Calculated properties

Calculations on CaEu2Al6Ge6 (space group P-31m) (-4.5% biaxial strain in the (0001) plane, other dimensions held) with r2SCAN yield a net spin moment of 0.92 μ_B/atom.
Calculations on CoPt (space group P-3m1) with PET-OMat-S (machine-learned potential) yield a polycrystalline shear modulus in the Voigt-Reuss-Hill approximation of 77.12 GPa, a modulus of elasticity (Hill average) of 206.4 GPa, a second-order elastic constant C11 of 371.2 GPa, a second-order elastic constant C12 of 157.0 GPa, a second-order elastic constant C13 of 134.1 GPa and a second-order elastic constant C33 of 324.2 GPa. Experiment gives CoPt (phase not stated) a Young's modulus of 196.13 GPa (tempered after quenching, partly ordered).
Calculations on CaB2Se4 (space group Cccm) (on the lattice of CaB2S4) with r2SCAN yield a bulk modulus of 87 GPa.
Calculations on CH3N3O2Se (space group P-1) (on the lattice of CH3N3O2S) with LDA yield a CBM effective mass of 3.93 m0.